- Co3NiB4 in Pm: DFT-r2SCAN colour CIELAB (L*) 80, colour CIELAB (a*) 0.00, colour CIELAB (b*) 8, colour CIELAB (C*) 8
- Au2BaCa in No. 123: DFT-r2SCAN colour CIELAB (L*) 63, colour CIELAB (a*) 20, colour CIELAB (b*) 1, colour CIELAB (C*) 20
- Ba2Ge4Pd5 in No. 64: DFT-r2SCAN colour CIELAB (L*) 72, colour CIELAB (a*) 2, colour CIELAB (b*) 6, colour CIELAB (C*) 6
- Ga2Pt2SrY in No. 164: DFT-r2SCAN colour CIELAB (L*) 80, colour CIELAB (a*) 1, colour CIELAB (b*) 16, colour CIELAB (C*) 16
- IrRh3Sr2 in No. 166: DFT-r2SCAN colour CIELAB (L*) 86, colour CIELAB (a*) -3, colour CIELAB (b*) 10, colour CIELAB (C*) 10
- AgIn2Mg3 in No. 123: DFT-r2SCAN colour CIELAB (L*) 93, colour CIELAB (a*) 1, colour CIELAB (b*) 1, colour CIELAB (C*) 2
- Cu3LaSi in No. 63: DFT-r2SCAN colour CIELAB (L*) 78, colour CIELAB (a*) 7, colour CIELAB (b*) 12, colour CIELAB (C*) 14
- Nb6PdRh in No. 200: DFT-r2SCAN colour CIELAB (L*) 86, colour CIELAB (a*) -2, colour CIELAB (b*) 0.00, colour CIELAB (C*) 2